Computed values

compound, space group, method, cell volume per atom [Å³/atom]
ordered Al0.75In0.25As, P-43m, GFN1-xTB (tight binding), 22.6